Computed values

- FeAu8 (space group I4/mmm): LDA magnetization M 0.34 μB per atom
- C10H8Br2F2N2Pd (space group P-1): HSE06 calculated min. direct gap 3.815 eV
- Ag8Tl (space group I4/mmm): PET-MAD-S 1.6 (machine-learned potential) modulus of rigidity (Hill average) 22.66 GPa, Young's modulus E in the Hill approximation 61.80 GPa, single-crystal elastic constant C11 112.1 GPa, single-crystal elastic constant C12 47.40 GPa, single-crystal elastic constant C13 66.52 GPa, single-crystal elastic constant C33 94.75 GPa
- NaLaTi2O6 (space group P4/mmm), at 7.5 GPa: r²SCAN volume 11.3 Å³ per atom